First-principles data

vdW-DF2 gives ZnN2F2 (space group C2/m, #12) (under 2 GPa pressure) (remark: doubtful: the cell isn't fully relaxed) a mean atomic volume of 13.7 Å^3/atom.
LDA gives yttrium rhodium telluride (YRhTe) (space group F-43m, #216) (-0.8% biaxial strain parallel to (111)) a mean atomic volume of 21.5 Å^3/atom.